DFT results

| formula | symmetry | theory | result |
|---|---|---|---|
| Ta4GeC2N | P-6m2 | r²SCAN | absorption of a small sphere in water (400 to 700 nm) 15 μm²/μm³; absorption of a small sphere in water (700 to 1350 nm) 5.2 μm²/μm³ |
| CaRu2Zn2B | P4/mmm | r²SCAN | formation energy -0.27 eV per atom |
| CaAu2Si | Cmcm | r²SCAN | unscreened plasma energy of free electrons 5.29 eV; least unscreened plasma energy over polarisations 4.90 eV; lowest plasmon 12.44 eV; plasmonic quality −ε1/ε2 at 633 nm 0.37; sunlight absorbed by an opaque piece 36 %; daylight through a 10 nm film 39 % |
| Ca2Pt4GeAs3 | P-4m2 | r²SCAN | resistivity times mean free path along worst axis 19.4 ×10⁻¹⁶ Ω m² |
| Gd2Ag | I4/mmm | r²SCAN | electrons per atom (filled shells, Gd 5d) 2.2; band centre from the Fermi level (filled shells, Gd 5d) -1.49 eV; electrons per atom (filled shells, Gd 4f) 7.0; band centre from the Fermi level (filled shells, Gd 4f) -5.81 eV; electrons per atom (filled shells, Ag 4d) 9.7; band centre from the Fermi level (filled shells, Ag 4d) -5.18 eV |
| Li3PaV2S6 | C2/m | r²SCAN shifted to the HSE06 gap | refractive index at long wavelengths 2.61; electronic permittivity 6.82; refractive index at 589 nm 2.93; birefringence at long wavelengths 0.319; birefringence at 589 nm 0.540; onset of direct absorption at 1 per μm 2.48 eV |
| YScRu | P-62m | r²SCAN | nearest neighbours (Sc–Ru) 2.76 Å; nearest neighbours (Y–Ru) 3.02 Å |
| MnFeSi | Pnma | r²SCAN | site moments (Mn) 3.14 μB; site moments (Fe) 2.14 μB; site moments (Si) -0.14 μB |